EuCuSeF (P4/nmm, #129) / r²SCAN+U / T_CW: 0.75 K
YSc₂Te (Cmcm, #63) / r2SCAN / T_CW: 70 K
MgTi₂FeIr₂Ga₂ (P-4m2, #115) / r2SCAN / T_CW: 15 K
ScZrFeRh (P4mm, #99) / r2SCAN / T_CW: 292 K
MnPS (Pmn21) / r2SCAN (remark: With all its spins parallel, the crystal lies 3.5 meV per spin above this order in r2SCAN, which is far less than in the model. So its spins don't follow the model, and none of these values can be relied on) / T_CW: 170 K
EuTl₃ (P6₃/mmc, #194) / r²SCAN+U / T_CW: -66 K
EuPb (P4/mmm) / r²SCAN+U / T_CW: -80 K
Ba₆Ru₃O₁₂Cl₂ (P-3m1, #164) / r2SCAN (remark: With all its spins parallel, the crystal lies 26 meV per spin above this order in r2SCAN, which is far more than in the model. So its spins don't follow the model, and none of these values can be relied on) / T_CW: -21 K
Sc₄Mg₅Zr₄ (I4/m, #87) / r2SCAN / T_CW: 290 K
ScCoZn₂ (Cmcm, #63) / r2SCAN (remark: With all its spins parallel, the crystal lies 8.8 meV per spin above this order in r2SCAN, which is far more than in the model. So its spins don't follow the model, and none of these values can be relied on) / T_CW: 397 K
TiVBi (I4/mmm, #139) / r2SCAN (remark: The state that began with all its spins parallel has lost its moments, and lies 58 meV per spin above this order in r2SCAN+rVV10, which is far more than parallel spins do in the model. So its spins don't follow the model, and none of these values can be relied on) / T_CW: 933 K
Sc₈Fe₂Ag (Imm2, #44) / r2SCAN / T_CW: -57 K